Computed values

formula  space group  case  method  calculated energy band gap [eV]
WMo3S8  P-6m2  +2% biaxial strain in the (0001) plane, other dimensions held  WC  0.62